Computed values

| Compound | Space group | Case | Functional | Remark | Result |
|---|---|---|---|---|---|
| HgTa₂O₆ | P4₂/mnm, No. 136 | +3% biaxial strain in the (001) plane | GGA-PBEsol | - | cell volume per atom 13.1 Å3/atom |
| Hf₃TaS₂Te₅Se | Pm, No. 6 | - | rVV10 | - | cell volume per atom 27.9 Å3/atom |
| C₁₀H₁₂As₂O₄ | P1̄, No. 2 | - | HSE06+D3(BJ) | doubtful | reciprocal of the direction-averaged inverse hole effective mass 4.168 m_0 |
| SrGeF | R3̄m, No. 166 | - | GGA-PBEsol | without LO-TO splitting | top zone-centre optical mode 273 cm^-1 |
| Pt₂NiSi | Fmmm, No. 69 | - | GGA-PBEsol | - | cell volume per atom 13.1 Å3/atom |
| CaCoNiSi2 | I-4m2 | - | GGA-PBEsol | - | elastic modulus C33 190.2 GPa; elastic modulus C44 86.35 GPa; Poisson's ratio from the Hill-averaged bulk and shear moduli 0.271; longitudinal wave speed c_L in a polycrystal 6.489 km s⁻¹; polycrystalline shear wave velocity 3.639 km s⁻¹; θ_D from the mean sound velocity 492.9 K |
| HgCu5 | Amm2 | - | GGA-PBEsol | - | minimum optical phonon frequency ω_min at the Γ point (imaginary modes negative) 60.46 cm^-1 |
| NaCu₂VS₄ | P4̄2m, No. 111 | on the lattice of NaCu2VSe4 | HSE | - | electron band mass 2.69 m_0 |
| C10H16N2O2 | P-1 | - | r2SCAN+D3(BJ) | without LO-TO splitting | top zone-centre optical mode 3455 cm^-1 |
| ScPtPdCu | Pmmm | - | GGA-PBEsol | - | minimum optical phonon frequency ω_min at the Γ point (imaginary modes negative) 128.1 cm^-1 |
| ScAl₅B₂N₈ | P3m1, No. 156 | - | TM | - | cell volume per atom 9.8 Å3/atom |
| tetrabromomethane phase II | - | - | HSE06+D3(BJ) | - | minimum optical phonon frequency ω_min at the Γ point (imaginary modes negative) 12.76 cm^-1 |
| In₄NSb₃ | I222, No. 23 | at 2 GPa | r²SCAN | doubtful: it relaxed to a cell whose proportions differ from the given one's by over 8% | electronic density of states near the Fermi level (within about 0.2 eV) 0.391 states/eV per atom |
| moly disulfide | R3̄m, No. 166 | on the lattice of NbS2 | HSE06+D3(BJ) | - | theoretical band gap E_g 0.00 eV |
| WCr₂PtC | P4/mmm, No. 123 | +1% biaxial strain in the (001) plane, other dimensions held | r²SCAN | - | mean nearest-neighbour (NN) spacing 2.166 Å; shortest C–neighbor distance in the first coordination shell 1.991 Å; longest C bond length in the first coordination shell 2.038 Å |
| Y₂C₃N₆ | C2/m, No. 12 | -1% uniaxial strain along [010] | HSE | - | theoretical band gap E_g 3.58 eV |